Simulation summary

When Ruddlesden-Popper barium orthostannate (under biaxial strain of -1.6% in the (001) plane) is calculated with DFT-r2SCAN, the strain along the (001) plane normal is 1.213 %.